Co(CH2CHCH2)(CO)3* → Co(CO)3* + CH2CHCH2* on I-precovered (5.1 nm⁻²) Co/Si-terminated CoSi(100), 1.56 nm² surface supercell
functional: RPBE//rev-vdW-DF2
remark: any barrier to entering the layer is left out
apparent activation barrier, referenced to the gas-phase reactant: 2.98 eV

amorphous In-Ga-Zn oxide (In:Ga:Zn = 1:3:2), O atom (neighbours Zn at 1.92 Å (which has 4 O), Zn at 1.93 Å (4 O), In at 2.05 Å (6 O)), defect-free, quenched sample 6, 1 eV broadening, energy scale calibrated to ZnO's measured peak
functional: r2SCAN with a full core hole
remark: not checked against measurements; a learned potential made the glass
O K-edge XAS peak cross-section (1st of 4 peaks): 0.98 Mb
σ_peak (O K-edge, 2nd of 4 peaks): 0.80 Mb
O K-edge NEXAFS cross section at the 3rd of 4 maxima: 0.70 Mb
σ_peak (O K-edge, peak 4 of 4): 0.60 Mb

bond-breaking step SiF3CH3* → CH3* + SiF3* on C54-TiSi2(131) (a < b < c) terminated in Si/Ti
functional: harmonic transition-state theory on r2SCAN+rVV10//rev-vdW-DF2
remark: the same calculation in rev-vdW-DF2 missed its lab check on barriers; DFT didn't follow the whole path
200 °C forward rate constant, log10(k/s⁻¹): 0.6
300 °C forward rate constant, log10(k/s⁻¹): 2.4
400 °C forward rate constant, log10(k/s⁻¹): 3.8
log10(k_rev/s⁻¹) at 300 °C, per site at unit coverages: -0.3
log₁₀ of the surface reaction probability per collision from the gas phase at 300 °C: -6.0

Ru(0001) slab with H adatoms in threefold fcc sites at full monolayer coverage, N atom (bonded to 3 C and Al) of intact adsorbed AlH3(NMe3), at a coverage of 0.99/nm²
functional: r2SCAN ΔSCF on r2SCAN+rVV10 geometries
remark: not checked against measurements
initial-state part of the N 1s shift (relative to N bonded to 3 C and Al in gaseous AlH3(NMe3), after adding the adsorbate-free surface's work function): 1.23 eV